Calculated properties

Calculations on the gas-phase reaction AlCl2(NHiPr) → AlCl2(NH2) + propene with ωB97M-V//PBE0-D3(BJ) (remark: not checked against measurements) yield a reaction enthalpy at 298 K of 64.0 kJ/mol, a Gibbs energy of reaction at 298 K and 1 bar of 11 kJ/mol, a Gibbs energy of reaction at 500 K and 1 bar of -27 kJ/mol and a Gibbs energy of reaction at 700 K and 1 bar of -66 kJ/mol.